Calculated properties

Crystal  Space group  Method  Remark  Result
Cr2NiRu  I4/mmm  r²SCAN  -  average net Bader charge per Cr atom 0.67 e; average net Bader charge per Ni atom -0.49 e; average net Bader charge per Ru atom -0.85 e
Fr4CmO4  No. 12  r²SCAN+rVV10  -  electron effective mass at 18° from the normal to the ab plane 4.9 m_e; effective mass of electrons along the crystallographic b axis 9.8 m_e; effective mass of electrons at an angle of 18° to the crystallographic a axis 28 m_e
Ca2IrZn3Ge4  No. 115  r²SCAN  -  4p-projected electron count per Ge site in the occupied bands 3.5; centroid of the occupied Ge 4p PDOS (EF = 0) -3.47 eV
Ti2Cu2Au  No. 127  r²SCAN  -  R(450 nm) 51 %; R(550 nm) 57 %; R(633 nm) 56 %; R(650 nm) 56 %
C14H34N12O12S4  P-1  r²SCAN+rVV10  -  average net Bader charge per C atom 0.48 e; average net Bader charge per H atom 0.37 e; average net Bader charge per O atom -1.41 e; average net Bader charge per N atom -1.32 e; average net Bader charge per S atom 3.36 e
BaIrInSn  No. 160  r²SCAN  -  5p-projected electron count per In site in the occupied bands 2.3; centroid of the occupied In 5p PDOS (EF = 0) -2.73 eV; 5s-projected electron count per Sn site in the occupied bands 1.4; centroid of the occupied Sn 5s PDOS (EF = 0) -7.55 eV; 5p-projected electron count per Sn site in the occupied bands 2.9; centroid of the occupied Sn 5p PDOS (EF = 0) -2.97 eV
Hf2TaSi2  P4/mbm  r²SCAN  -  interband part of Im ε(ω) at a photon energy of 0.5 eV 46; interband part of Im ε(ω) at a photon energy of 0.75 eV 33; interband part of Im ε(ω) at a photon energy of 1 eV 29; interband part of Im ε(ω) at a photon energy of 1.25 eV 27; interband part of Im ε(ω) at a photon energy of 1.5 eV 25; interband part of Im ε(ω) at a photon energy of 2 eV 17
Sn4SbSe3  No. 139  r²SCAN+rVV10  metallic, and in good metals electrons carry most of the heat  B/G ratio 2.27; longitudinal acoustic velocity 3.72 km/s; shear wave velocity 1.96 km/s; Debye-averaged speed of sound 2.19 km/s; Debye temperature 217 K; minimum lattice thermal conductivity κ_min 0.47 W/(m K)
Rb2Al2O(BO3)2  P21/c  r²SCAN shifted to the HSE06 gap  -  long-wavelength refractive index 1.53; ε∞ 2.34; n at 589 nm 1.54; optical birefringence (λ → ∞) 0.020; Δn at 589 nm 0.021; Abbe's number 73
Li2PbNpCl8  P-1  r²SCAN+rVV10  -  electron band mass 43.00 m_e
ε-Fe2N  -  r²SCAN  -  R(450 nm) 48 %; R(550 nm) 50 %; R(633 nm) 51 %; R(650 nm) 51 %
Ba2NiRh2  No. 71  r²SCAN  -  logarithmic volume derivative of the magnetic moment 3.97; hydrostatic bulk modulus 60.6 GPa
LaAc2ThP4  No. 10  r²SCAN+rVV10  -  principal EFG component Vzz at the La site 1.96 ×10²¹ V/m²; La quadrupolar asymmetry parameter ηQ 0.35; magnitude of e²qQ/h at the La site 9.74 MHz; position of the highest-frequency peak in the lanthanum NQR spectrum 2.06 MHz; principal EFG component Vzz at the Th site 4.06 ×10²¹ V/m²; Th quadrupolar asymmetry parameter ηQ 0.39
AgRh5S8  No. 216  r²SCAN  -  average net Bader charge per Ag atom 0.45 e; average net Bader charge per Rh atom 0.59 e; average net Bader charge per S atom -0.42 e
Sc3Pt2Ga9  No. 71  r²SCAN  -  average volume per atom 17.0 Å³/atom
NiRh2Cu  No. 99  r²SCAN  -  3d-projected electron count per Ni site in the occupied bands 8.8; centroid of the occupied Ni 3d PDOS (EF = 0) -1.97 eV; 4d-projected electron count per Rh site in the occupied bands 8.2; centroid of the occupied Rh 4d PDOS (EF = 0) -3.05 eV; 3d-projected electron count per Cu site in the occupied bands 9.7; centroid of the occupied Cu 3d PDOS (EF = 0) -2.78 eV
Ta3V8Al  P3m1  r²SCAN  -  closest V–V contact distance 2.45 Å; nearest-neighbour Ta–V distance 2.91 Å; nearest-neighbour V–Al distance 2.91 Å
HgP2  No. 12  HSE06  -  calculated SOC-corrected band gap 0.00 eV
ordered MoTe0.5SeS0.5  No. 156  r²SCAN+rVV10  -  modulus of rigidity 33.7 GPa; modulus of elasticity 82.6 GPa; Poisson's ratio (μ) 0.23; density ρ 6.69 g/cm³; hydrostatic bulk modulus 39.4 GPa; universal anisotropy index (5G_V/GR + KV/KR − 6) 3.4
Fr2CeAgI6  No. 225  r²SCAN+U  -  position of the highest-frequency peak in the iodine NQR spectrum 92.6 MHz
Au2RhIn  No. 123  r²SCAN  -  Drude plasma frequency 4.98 eV; root-mean-square Fermi velocity 8.63 ×10⁵ m/s; product of electrical resistivity ρ and carrier mean free path λ 18.1 ×10⁻¹⁶ Ω m²; min. plasma freq. 2.69 eV; ħω_p (max) 5.79 eV; resistivity scaling figure of merit ρλ for the best axis 13.8 ×10⁻¹⁶ Ω m²
LaMnAl4  No. 63  r²SCAN  -  principal EFG component Vzz at the La site -6.39 ×10²¹ V/m²; La quadrupolar asymmetry parameter ηQ 0.58; magnitude of e²qQ/h at the La site 31.8 MHz; position of the highest-frequency peak in the lanthanum NQR spectrum 6.58 MHz; principal EFG component Vzz at the Mn site -3.10 ×10²¹ V/m²; Mn quadrupolar asymmetry parameter ηQ 0.03
Au3In2Si  No. 63  r²SCAN  -  ρλ figure of merit along the worst transport axis 17.7 ×10⁻¹⁶ Ω m²
La8PdGa2  C2/m  r²SCAN  -  ΔHf -0.41 eV/atom
Ag2InSe3  Fdd2  r²SCAN+rVV10  -  ρλ figure of merit along the worst transport axis 46.3 ×10⁻¹⁶ Ω m²
Ni3Pt2Cu2  C2/m  r²SCAN  -  saturation magnetization 0.35 T; degree of spin polarisation at the Fermi energy -69 %
Sr2CuN  Cmcm  r²SCAN  -  average net Bader charge per Sr atom 1.35 e; average net Bader charge per Cu atom -0.76 e; average net Bader charge per N atom -1.95 e
TiCrB3  No. 63  r²SCAN  -  average Bader volume per Ti atom 8.0 Å3; average Bader volume per Cr atom 9.3 Å3; average Bader volume per B atom 8.5 Å3
AgGa2Sn2  No. 127  r²SCAN  -  interband part of Im ε(ω) at a photon energy of 0.5 eV 156; interband part of Im ε(ω) at a photon energy of 0.75 eV 126; interband part of Im ε(ω) at a photon energy of 1 eV 76; interband part of Im ε(ω) at a photon energy of 1.25 eV 52; interband part of Im ε(ω) at a photon energy of 1.5 eV 38; interband part of Im ε(ω) at a photon energy of 2 eV 26
AuSc4N3  No. 194  r²SCAN  -  interband part of Im ε(ω) at a photon energy of 0.5 eV 25; interband part of Im ε(ω) at a photon energy of 0.75 eV 23; interband part of Im ε(ω) at a photon energy of 1 eV 23; interband part of Im ε(ω) at a photon energy of 1.25 eV 21; interband part of Im ε(ω) at a photon energy of 1.5 eV 13; interband part of Im ε(ω) at a photon energy of 2 eV 5.3
BiZnF5  C2/c  r²SCAN shifted to the HSE06 gap + SOC  -  principal index of refraction at λ = 589 nm with vibration direction 5° from c 1.65; refractive index at 589 nm nearly normal to the bc plane 1.68; nb(589 nm) 1.68
Mg3IrCu2  No. 164  r²SCAN  -  average Bader volume per Mg atom 5.4 Å3; average Bader volume per Ir atom 31.3 Å3; average Bader volume per Cu atom 21.1 Å3